Calculated properties

At the HSE06 hybrid DFT level, the (010) surface of Cd2Hg2ZnS5 (Cm) (4.1 Å film) shows a theoretical E_g of 2.71 eV.
At the r2SCAN meta-GGA level, Ta substituting for Hf (site 2 of 2) in Hf2ZrVN4 (R3m) (1 in 8) (remark: doubtful: the cells may differ in a second way, such as a distortion that only some of them made, so their differences needn't come from the stated change) shows an electronic DOS in a window of about ±0.4 eV centered on the Fermi energy of 0.354 states/eV per atom.